Simulation summary

Compound, System, Functional, Remark, Energy required to break the bond at T = 0 K [eV]
cleavage of the MoF–O bond in gas-phase MoOF, -, PBE0-D3(BJ)//ωB97X-D3(BJ), not checked against measurements, 6.23
bond scission in a free AlH2(CF3) molecule to form AlH2 and CF3, -, ωB97M-V//ωB97X-D3(BJ), not checked against measurements, 3.52
gas-phase dissociation P(vinyl)2 → P(vinyl) + C2H3, -, ωB97M-V//ωB97X-D3(BJ), not checked against measurements, 3.18
the gas-phase dissociation WPhCl5 → WPhCl4 + Cl, -, PBE0-D3(BJ)//ωB97X-D3(BJ), not checked against measurements, 1.86
cleavage of the BeCl–Cl bond in gas-phase BeCl2, -, PBE0-D3(BJ)//ωB97X-D3(BJ), not checked against measurements, 5.43
gas-phase dissociation HfMeCl3 → HfMeCl2 + Cl, -, PBE0-D3(BJ)//ωB97X-D3(BJ), not checked against measurements, 5.36
the gas-phase dissociation NEtMe2 → (CH3)2NCHCH3 + H, parent molecule: ethyldimethylamine, r2SCAN-D4//ωB97X-D3(BJ), not checked against measurements, 3.64
the gas-phase dissociation GaFCl2 → GaFCl + Cl, -, PBE0-D3(BJ)//ωB97X-D3(BJ), not checked against measurements, 4.05
the gas-phase dissociation InCl3 → InCl2 + Cl, -, ωB97M-V//ωB97X-D3(BJ), not checked against measurements, 3.69
gas-phase dissociation SiCl2(NHtBu) → SiCl(NHtBu) + Cl, -, r2SCAN-D4//ωB97X-D3(BJ), not checked against measurements, 2.97
gas-phase dissociation aniline → Ph + NH2, -, PBE0-D3(BJ)//ωB97X-D3(BJ), not checked against measurements, 4.40
gas-phase dissociation SnMe3(CH2SiMe3) → SnMe2(CH2SiMe3) + CH3, -, B2GP-PLYP-D3(BJ)//ωB97X-D3(BJ), not checked against measurements, 2.91
the gas-phase dissociation Rh(MeCp)(CO)2 → Rh(CO)2 + MeCp, -, B2GP-PLYP-D3(BJ)//ωB97X-D3(BJ), not checked against measurements, 4.09
the gas-phase dissociation Al(SiMe3)Cl2 → AlCl2 + SiMe3, -, PBE0-D3(BJ)//ωB97X-D3(BJ), not checked against measurements, 2.99
gas-phase dissociation Me2SO2 → CH3SO2 + CH3, parent molecule: dimethyl sulfone, PBE0-D3(BJ)//ωB97X-D3(BJ), not checked against measurements, 2.92
gas-phase dissociation mmp → Me2CO + CH2OMe, parent molecule: 1-methoxy-2-methyl-2-propoxyl radical, B2GP-PLYP-D3(BJ)//ωB97X-D3(BJ), not checked against measurements, -0.16
the gas-phase dissociation Ga(C5Me5) → Ga + C5Me5, -, r2SCAN-D4//ωB97X-D3(BJ), not checked against measurements, 3.28
the gas-phase dissociation PbOCl2 → PbOCl + Cl, -, r2SCAN-D4//ωB97X-D3(BJ), not checked against measurements, 1.69
cleavage of the CF3C(O)C(CF3)2–F bond in gas-phase C5F10O, parent molecule: perfluoro(3-methyl-2-butanone), r2SCAN-D4//ωB97X-D3(BJ), not checked against measurements, 4.22
gas-phase dissociation Ru(chd)(CO) → Ru(CO) + chd, "chd: 1,3-cyclohexadiene", ωB97M-V//ωB97X-D3(BJ), not checked against measurements, 2.47
cleavage of the VCl2I–Cl bond in gas-phase VCl3I, -, PBE0-D3(BJ)//ωB97X-D3(BJ), not checked against measurements, 3.07
the gas-phase dissociation GaOCl → GaCl + O, -, r2SCAN-D4//ωB97X-D3(BJ), not checked against measurements, 3.25
cleavage of the CF2CI–F bond in gas-phase C2F3I, parent molecule: trifluoroiodoethylene, CCSD(T)//ωB97X-D3(BJ), not checked against measurements, 4.86
gas-phase dissociation SiPh(OMe)2 → Si(OMe)2 + Ph, -, PBE0-D3(BJ)//ωB97X-D3(BJ), not checked against measurements, 2.24
gas-phase dissociation MoCp2Me2 → MoCp2Me + CH3, -, PBE0-D3(BJ)//ωB97X-D3(BJ), not checked against measurements, 1.79
gas-phase dissociation GeMe2I2 → GeMeI2 + CH3, -, r2SCAN-D4//ωB97X-D3(BJ), not checked against measurements, 2.88
cleavage of the WF5–F bond in gas-phase WF6, -, r2SCAN-D4//ωB97X-D3(BJ), not checked against measurements, 5.41
gas-phase dissociation Ni(EtCp)H → Ni(EtCp) + H, -, ωB97M-V//ωB97X-D3(BJ), not checked against measurements, 2.83
gas-phase dissociation AlHMeCl → AlHCl + CH3, -, B2GP-PLYP-D3(BJ)//ωB97X-D3(BJ), not checked against measurements, 3.45
bond scission in a free Pt(CO)3(PH3) molecule to form Pt(CO)2(PH3) and CO, -, PBE0-D3(BJ)//ωB97X-D3(BJ), not checked against measurements, 0.85
the gas-phase dissociation GeH2(SiH3) → GeH2 + SiH3, -, B2GP-PLYP-D3(BJ)//ωB97X-D3(BJ), not checked against measurements, 2.12
the gas-phase dissociation ReO2 → ReO + O, -, B2GP-PLYP-D3(BJ)//ωB97X-D3(BJ), not checked against measurements; a ground state's spin is unsure; lacks the spin-orbit correction, 6.99